polar-face SiO<sub>2</sub>/4H-SiC structure with one Si atom near the interface replaced by Al, distance from interface 1 0.6 Å, within 4H-SiC, (0001) Si-face in contact with SiO<sub>2</sub> by TASK (remark: one site in one model; the same calculation in HSE06 missed its lab check) → 0/-1 trap level above the valence band edge of 4H-SiC 0.05 eV